DFT results

PBEsol on r²SCAN geometries predicts that Mo on Al's site (1.9 Å into the amorphous Al2O3 from the electrode's outer plane; nearest its centre are Mo at 0.0 Å, O at 2.0 Å and O at 2.1 Å) in a stack of amorphous Al2O3 between Mo(110) electrodes with 6.2 more O per nm² (remark: atoms' shifts narrowly missed their lab check; one small model of the interface; the stack has a lower, rebuilt form; includes a wider rearrangement of the stack) has a defect-induced Mo 3d core-level binding-energy shift without final-state effects, for an individual atom 2.8 Å from the defect centre of -0.25 eV, a defect-induced Mo 3d core-level binding-energy shift without final-state effects, for an individual atom 3.0 Å from the defect centre of -0.04 eV, a defect-induced Al 2p core-level binding-energy shift without final-state effects, for an individual atom 3.1 Å from the defect centre of -0.37 eV, a defect-induced Al 2p core-level binding-energy shift without final-state effects, for an individual atom 3.2 Å from the defect centre of -0.45 eV, a change in Al 2p binding energy on introducing the defect (initial-state model, 2-atom average at 3.4 Å from the defect centre) of -0.29 eV and an initial-state O 1s core-level shift (CLS) in binding energy due to the defect for a single atom at 3.4 Å from its centre (lower in value of 2 inequivalent sites there) of -0.41 eV.

r²SCAN on r²SCAN+rVV10 geometries gives an N atom (bonded to H, C and N, and to Ru of the surface) of intact adsorbed benzotriazole on clean (0001) surface of ruthenium (adsorbed at an areal density of 0.99/nm²) a Bader charge on N in the ground state of -0.86 e, a Bader charge of N with the core hole (hole charge included) of -0.97 e and an adsorbate Bader electron gain in the core-hole state (overstates charge transfer) of 0.81.

DLPNO-CCSD(T)/CBS//B3LYP-D4 plus ωB97M-V/SMD solvation gives H3PO4 + Hf(OH)3(OHfF(OH)2) → P(O)(OH)2(OHfF(OH)2) + Hf(OH)4 (in aqueous solution) (1 M undissociated species in pure water, implicit solvent only) (remark: checked against only a few measurements) a G(products) − G(reactants) at 25 °C of -8.9 kJ/mol.

rev-vdW-DF2 gives C2H4 overlayer on Ir(111) (lateral cell area: 1.03 nm²) (remark: at best metastable in rev-vdW-DF2; a forced packing, past saturation) a work function at a coverage of 8.7 per nm² of 3.90 eV and a Bader net charge per adsorbed species (mean) at 8.7/nm² of -0.19 e.

rev-vdW-DF2//r²SCAN+rVV10 predicts that EtOH adsorbed on bare MgO(100) (undissociated, 0.71 molecules/nm²) has a ΔE_ads (negative means binding) of -0.66 eV.

PBE0-D3(BJ)/SMD//B3LYP-D4 with 12 explicit outer waters predicts that the aqueous equilibrium [GeCl3(OH)2]⁻ + Cl⁻ + H⁺ ⇌ [GeCl4(OH)(H2O)]⁻ (remark: not checked against measurements, and ωB97M-V/SMD's mean absolute error on binding constants is 1.8 log units) has a log10 equilibrium constant (25 °C) of -5.6.

PBE0-D3(BJ) gives gaseous AsMe a R(As-C), central atom-ligand of 1.961 Å, an IAO net atomic charge on the central arsenic atom of 0.15 e and a Bader partial charge on the As centre of 0.28 e.

DLPNO-CCSD(T)/CBS//B3LYP-D4 plus ωB97M-V/SMD solvation predicts that the aqueous cleavage of the Si-Si bond of SiH2-SiH2 in the ring SiH2(SiH2)3 (a cluster model of amorphous silicon) by F⁻ (microsolvated by 3 extra waters, 1 mol/L etchant, associative route) (remark: this method missed its lab check; no saddle was found, so a constrained structure stands in for it) has a free energy of the Si–O bond-forming transition state TS3 relative to the isolated reactants at 25 °C of 42.8 kJ/mol.